Calculated properties

* InAl2N3 (P3m1): LDA atomic volume 11.8 Å³/atom